r2SCAN meta-GGA predicts that SrMgAg2Sn2 (space group P-3m1) has a mean imaginary part of the interband dielectric function from 800 to 2500 nm of 20.

r2SCAN meta-GGA predicts that Y3Zn4Sn4 (space group Immm) has a mean imaginary part of the interband dielectric function from 800 to 2500 nm of 28.

r2SCAN meta-GGA predicts that ZrRuIrSn (space group I$\bar{4}$m2) has a mean imaginary part of the interband dielectric function from 800 to 2500 nm of 4.9.

r2SCAN+rVV10 gives Cs$_2$InBi$_2$ (space group C2/m) a mean imaginary part of the interband dielectric function from 800 to 2500 nm of 6.2.

r2SCAN meta-GGA predicts that ordered Sr$_{0.25}$Ca$_{0.75}$Au (space group P4/mmm) has a mean imaginary part of the interband dielectric function from 800 to 2500 nm of 4.8.

r2SCAN meta-GGA gives Ag$_3$Au$_3$In (space group P6$_3$/m) a mean imaginary part of the interband dielectric function from 800 to 2500 nm of 51.

r2SCAN meta-GGA gives BaAgAu$_3$ (space group Cmcm) a mean imaginary part of the interband dielectric function from 800 to 2500 nm of 28.

r2SCAN meta-GGA predicts that CuAgAuGa (space group F$\bar{4}$3m) has a mean imaginary part of the interband dielectric function from 800 to 2500 nm of 20.

r2SCAN meta-GGA predicts that Ti$_{10}$GaSb$_6$ (space group P$\bar{3}$1m) has a mean imaginary part of the interband dielectric function from 800 to 2500 nm of 39.

r2SCAN meta-GGA predicts that BaPtGe$_2$ (space group Cmcm) has a mean imaginary part of the interband dielectric function from 800 to 2500 nm of 22.

r2SCAN meta-GGA predicts that MgCoP (space group P4/nmm) has a mean imaginary part of the interband dielectric function from 800 to 2500 nm of 23.

r2SCAN meta-GGA gives VPt$_2$Al$_4$ (space group R$\bar{3}$m) a mean imaginary part of the interband dielectric function from 800 to 2500 nm of 22.

r2SCAN meta-GGA gives Ti$_{10}$ZnSb$_5$ (space group I422) a mean imaginary part of the interband dielectric function from 800 to 2500 nm of 36.

r2SCAN meta-GGA gives Sc2VCo3 (space group P63/mmc) a mean imaginary part of the interband dielectric function from 800 to 2500 nm of 42.

r2SCAN meta-GGA predicts that MoPd (space group Pmma) has a mean imaginary part of the interband dielectric function from 800 to 2500 nm of 50.

r2SCAN meta-GGA predicts that ordered Sc$_3$PTe$_{1.5}$Se$_{0.5}$ (space group C2/m) has a mean imaginary part of the interband dielectric function from 800 to 2500 nm of 13.

r2SCAN meta-GGA predicts that IrPdGe2 (space group Pmn21) has a mean imaginary part of the interband dielectric function from 800 to 2500 nm of 16.

r2SCAN meta-GGA predicts that ordered BaZn$_2$Sn$_{0.5}$Si$_{1.5}$ (space group P$\bar{4}$m2) has a mean imaginary part of the interband dielectric function from 800 to 2500 nm of 19.

r2SCAN meta-GGA predicts that HfRh4Zn2Al (space group P4/mmm) has a mean imaginary part of the interband dielectric function from 800 to 2500 nm of 25.

r2SCAN meta-GGA predicts that W2Ru5Ir (space group I4/mmm) has a mean imaginary part of the interband dielectric function from 800 to 2500 nm of 56.

r2SCAN meta-GGA gives LaMgAgSn2 (space group I-4m2) a mean imaginary part of the interband dielectric function from 800 to 2500 nm of 21.

r2SCAN meta-GGA predicts that NpOsPN (space group P4/nmm) has a mean imaginary part of the interband dielectric function from 800 to 2500 nm of 18.

r2SCAN meta-GGA predicts that Hf$_2$Pt$_3$Au$_3$ (space group R32) has a mean imaginary part of the interband dielectric function from 800 to 2500 nm of 26.

r2SCAN meta-GGA gives Ru$_6$AlSi$_5$ (space group Immm) a mean imaginary part of the interband dielectric function from 800 to 2500 nm of 5.4.

r2SCAN meta-GGA predicts that Y$_2$Zr$_3$Zn$_2$ (space group R3m) has a mean imaginary part of the interband dielectric function from 800 to 2500 nm of 45.

r2SCAN meta-GGA gives RhPd$_2$PtGa$_2$ (space group Pmc2$_1$) a mean imaginary part of the interband dielectric function from 800 to 2500 nm of 48.

r2SCAN meta-GGA gives Er$_3$InN (space group Pm$\bar{3}$m) a mean imaginary part of the interband dielectric function from 800 to 2500 nm of 3.1.

r2SCAN meta-GGA predicts that TiTa3Nb4 (space group P4/mmm) has a mean imaginary part of the interband dielectric function from 800 to 2500 nm of 24.

r2SCAN meta-GGA gives NiPt$_3$Al$_4$ (space group R3) a mean imaginary part of the interband dielectric function from 800 to 2500 nm of 30.

r2SCAN meta-GGA predicts that La$_6$Rh$_4$Pd (space group I$\bar{4}$2m) has a mean imaginary part of the interband dielectric function from 800 to 2500 nm of 32.

r2SCAN meta-GGA predicts that Zr3Ru2Si4 (space group C2/m) has a mean imaginary part of the interband dielectric function from 800 to 2500 nm of 33.

r2SCAN meta-GGA predicts that Ag$_2$SbS$_3$ (space group Immm) has a mean imaginary part of the interband dielectric function from 800 to 2500 nm of 17.